{"compound": "W₃Mo", "space_group": "P2/m", "method": "RPBE", "electronic density of states near the Fermi level (within about 0.2 eV) [states/eV per atom]": 0.494, "mean Fermi velocity ⟨v_F⟩ [10⁵ m/s]": 7.202}
{"compound": "Sc₂AlN₃", "space_group": "I4/mmm", "system": "+2% [110] uniaxial strain", "method": "GGA-PBE", "lattice parameter a [Å]": 3.151, "unit cell dimension c [Å]": 13.00, "density [g/cm³]": 4.090, "average nearest-neighbor distance ⟨d_NN⟩ [Å]": 2.091, "shortest N nearest-neighbour distance [Å]": 2.069, "distance from N to its farthest first-shell neighbor [Å]": 2.317}